{"compound": "HfN3TiZr", "space_group": "P63mc", "method": "optB88-vdW", "calculated bandgap [eV]": 0.0}